Computed values

| compound | space group | case | observed | theory | remark | result |
|---|---|---|---|---|---|---|
| tetragonal Sc3Pd2Zn | P4/mmm | - | - | PBEsol+SOC | doubtful: the average over energy may be far from the value at the Fermi level itself, and can even change the other way | density of states within about 0.2 eV of the Fermi level 0.637 states/eV per atom |
| tetragonal Zn2SnSiSb4 | I-4 | - | - | MS-B86bl | - | volume 29.8 Å³ per atom |
| tetragonal V2MoIr | P4/mmm | - | - | MACE-MPA-0 (machine-learned potential) | - | formation energy -0.34 eV per atom |
| monoclinic LiAg2Al3O6 | C2/m | - | - | DFT (PBEsol) | - | formation energy -2.19 eV per atom |
| cubic CaSiO3 perovskite | Pm-3m | +1.5% biaxial strain in the (110) plane | - | optPBE-vdW | - | energy relative to the unstrained cell 6.133 meV/atom; mean in-plane stress, positive in tension 7.199 GPa |
| L12 Ni3Co | Pm-3m | - | Co0.25Ni0.75 (alloy, fcc, Fm-3m): saturation moment per atom = 0.876 μB (298 K) | r²SCAN+rVV10 | - | net magnetic moment 1.05 μB per atom |
| tetragonal barium aluminum tantalate (Ba2AlTaO6) | P4/mmm | - | - | r2SCAN meta-GGA | - | volume 12.9 Å³ per atom |
| monoclinic Fr2Ga2P2O | C2/m | - | - | DFT (PBEsol) | without LO-TO splitting | highest zone-center phonon frequency 623 cm⁻¹ |
| tetragonal K2CsNbO4 | I-4 | - | - | MVS | doubtful | hole mass (harmonic mean over directions) 4.165 m_e |
| Al4S2Te3Se | P1 | - | - | r2SCAN meta-GGA | - | mean electron effective mass 0.39 electron masses |
| tetragonal ScCu2Si2 | I4/mmm | - | - | r2SCAN meta-GGA | - | density of states within about 0.2 eV of the Fermi level 0.209 states/eV per atom; Drude plasma energy (mean over directions) 4.519 eV; Drude plasma energy (in the basal plane) 4.682 eV; Drude plasma energy (along c) 4.174 eV; resistivity times mean free path, ρλ (mean over directions) 18.57 10⁻¹⁶ Ω m²; resistivity times mean free path, ρλ (in the basal plane) 18.44 10⁻¹⁶ Ω m² |
| monoclinic AgAu2TeSe3Br | Cm | - | - | TASK | - | hole mass (harmonic mean over directions) 0.763 m_e |